Simulation summary

At the mBEEF level, Ti2CrIr [Fm-3m] (remark: doubtful: it includes the strain energy of another functional's geometry) shows a formation energy per atom of -0.59 eV atom⁻¹.

According to DFT (PBEsol), tetragonal Hf3TiPd2 [P4mm, no. 99] has a calculated bandgap energy of 0.00 eV.

At the DFT (PBEsol) level, the (100) surface of LaZnAs2 [P4/nmm] (8.1 Å film) shows a work function φ of 3.86 eV.

At the DFT (r2SCAN) level, the monoclinic CaBi2O4 (001) surface [C2/m, no. 12] (thickness t = 12.2 Å) shows a conduction band minimum below the vacuum level of 3.31 eV.

At the HSEsol level, the (110) surface of SrY4Se5 [C2/m] (7.7 Å film) shows a work function φ of 3.34 eV.

According to DFT (r2SCAN), hexagonal MnIr3 [P63/mmc, no. 194] (remark: not the ground state) has an elastic stiffness coefficient c13 of 172.7 GPa, an elastic stiffness coefficient c33 of 476.0 GPa, an elastic stiffness coefficient c44 of 94.82 GPa, a largest local spin magnetic moment μ_spin of 3.373 μ_B, a VRH Poisson's ratio of 0.292 and a longitudinal wave speed cL in a polycrystal of 4.696 km/s.

At the DFT (r2SCAN) level, the (100) surface of LaAu2ZnGa [I-4m2] (4.3 Å film) shows a surface energy per unit area of 1.13 J m⁻².

At the DFT (r2SCAN) level, a neutral tin-on-selenium antisite (site 1 of 2) in monoclinic Sn5GeSe6 [C2/m, no. 12] (calculated in a cell of 36 atoms) shows a calculated E_gap (HOMO-LUMO) of 0.000 eV.

At the r²SCAN+SOC level, a neutral vacant aluminum site (4-fold site) in rhombohedral LaIr2CoAl4 [R-3m, no. 166] (calculated in a cell of 32 atoms) shows a D(E) averaged from about 0.4 eV below to about 0.4 eV above EF of 0.483 states/eV per atom.

At the DFT (r2SCAN) level, neutral interstitial arsenic in orthorhombic InGa2Al3As6 [Pmm2, no. 25] (24-atom supercell, elemental reference states) shows an E_f of 3.23 eV.

At the hybrid DFT (HSE06) level, Ir substituting for Pd in PdF4 [I41md] (1 in 8) (remark: doubtful: two programs disagree under PBEsol) shows a ΔE_sub of -1.26 eV.

According to DFT (r2SCAN), a neutral vacant sodium site (site 3 of 3) in trigonal sodium sulphite [P-3, no. 147] (36-atom supercell, elemental reference states) has an E_f of 3.84 eV.

According to DFT (r2SCAN), a substitutional platinum impurity at the iridium site in rhombohedral Ru4Ir [R-3m, no. 166] (1 out of 7) has a D(E) averaged from about 0.4 eV below to about 0.4 eV above EF of 0.976 states/eV per atom.

According to ωB97X, a neutral vacant selenium site (site 6 of 7) in monoclinic Cd7HgSe7Te [Cm, no. 8] (calculated in a cell of 32 atoms) has a calculated width of the largest electronic gap close to EF of 5.401 eV and a calculated E_gap (HOMO-LUMO) of 5.401 eV.

At the DFT (PBEsol) level, the tetragonal Hf3Zr2CN4 (110) surface [I4/mmm, no. 139] (thickness t = 9.1 Å) shows a ⟨dNN⟩ of 2.175 angstrom, a separation of the film's two opposite outermost atomic planes of 6.990 angstrom and a smallest interatomic separation of 2.071 angstrom.

At the DFT (r2SCAN) level, neutral interstitial fluorine in tetragonal PdTl2F5 [P4/mmm, no. 123] (32-atom supercell, elemental reference states) (remark: doubtful) shows an E_f of -1.99 eV.